{"compound": "interfacial S in the Ir(111)/Ti-TiN(111) coincidence interface (Ti-terminated TiN)", "system": "solute coverage 1 atom per 1.02 nm², 16:13 coincidence cell, 13.9° rotation, TiN strained 0.8% and 0.8%", "method": "DFT-PBEsol", "remark": "the same calculation in r2SCAN missed its lab check; an idealized interface, with no sites tried inside the TiN; the conductor would break within itself first", "Rice-Wang ΔW_sep per solute, solute retained on the cleaved Ir surface (< 0 embrittling) [eV]": -3.81}